Simulation summary

With optB88-vdW, we obtain for a 2D form of HfZrS₄ (uniaxial strain of +3% in the sheet plane, transverse to the shortest primitive vector, no Poisson relaxation) (remark: doubtful) an electron effective mass m* of 0.45 m₀.

With r²SCAN, we obtain for orthorhombic SrCaAsCl in Pmmm an electron effective mass m* of 0.24 m₀.

With LAK, we obtain for orthorhombic CaPbHf₂O₆ in Pmm2 an electron effective mass m* of 0.86 m₀.

Calculations on SrMgCl4 in Cmc21 with PBEsol+D3(BJ) yield an electron effective mass m* of 0.37 m₀.

With PBE+D3(BJ), we obtain for Bi4S3Te3 in R3m (+1% biaxial strain in the (0001) plane, other dimensions held) an electron effective mass m* of 0.25 m₀.

With DFT-LDA, we obtain for hexagonal LaAlSe₃ in P6₃/mmc (remark: doubtful: the gap is so narrow that the bands may be inverted) an electron effective mass m* of 0.23 m₀.

With GLLB-SC, we obtain for orthorhombic tantalum(V) oxide (Ta₂O₅) in Pmmn (-1.5% strain applied along the [001] axis) an electron effective mass m* of 0.54 m₀.

With GGA-PBEsol, we obtain for trigonal Sr₂ZrSnS₆ in P3̄m1 an electron effective mass m* of 0.36 m₀.

With LAK, we obtain for orthorhombic HfZr₂TiO₈ in C222 an electron effective mass m* of 0.99 m₀.

With GGA-PBE, we obtain for monoclinic TiSi₂O₆ in C2 (remark: doubtful) an electron effective mass m* of 5.12 m₀.

Calculations on monoclinic Ge₃SiO₈ in C2 (biaxial ε_∥ = +2%, (001) plane) with DFT-LDA yield an electron effective mass m* of 0.48 m₀.

With DFT-LDA, we obtain for monoclinic Mg₂GaAl₃O₈ in C2/m (biaxial ε_∥ = -0.8%, (100) plane) an electron effective mass m* of 0.33 m₀.

Calculations on ScInGa2O6 in R3 (-1.2% uniaxial strain along [1-100]) with GGA-PBE yield an electron effective mass m* of 0.30 m₀.

With GGA-PBE, we obtain for monoclinic GaIn₂BP₄ in Pm (remark: doubtful: the gap is so narrow that the bands may be inverted) an electron effective mass m* of 0.13 m₀.

Calculations on hexagonal silicon(IV) selenide (SiSe₂) in P6₂22 with GGA-PBE yield an electron effective mass m* of 0.16 m₀.

With PBE+D3(BJ), we obtain for β-gallium(II) selenide an electron effective mass m* of 0.11 m₀. As measured, GaSe (P63/mmc) has an electron mass of 1.6 m_e (hexagonal, along c).

Calculations on AgGaSeS in I212121 (-3% biaxial strain in the (001) plane) with GGA-PBEsol yield an electron effective mass m* of 0.08 m₀.

With r²SCAN, we obtain for CdSn2O3 in C2/m (+1.2% uniaxial strain along [010]) an electron effective mass m* of 0.45 m₀.

Calculations on monoclinic Ge₂Si₃ in Cm (external pressure of 2 GPa) with GFN1-xTB (tight binding) (remark: doubtful) yield an electron effective mass m* of 0.32 m₀.

With rVV10, we obtain for tetragonal SrSnBr₄ in P4/nmm an electron effective mass m* of 0.52 m₀.

With rev-vdW-DF2, we obtain for trigonal Sc₂Ge₂Te₅ in P3̄m1 (-1.2% strain applied along the [0001] axis) an electron effective mass m* of 0.46 m₀.

Calculations on Zn3In2GeO8 in Cm with DFT-LDA yield an electron effective mass m* of 0.18 m₀.

With optB88-vdW, we obtain for orthorhombic WMo₃Te₈ in Imm2 (biaxial ε_∥ = -3.6%, (001) plane) an electron effective mass m* of 0.47 m₀.

With GGA-PBEsol, we obtain for cubic perovskite GeTiO₃ (remark: doubtful) an electron effective mass m* of 0.27 m₀.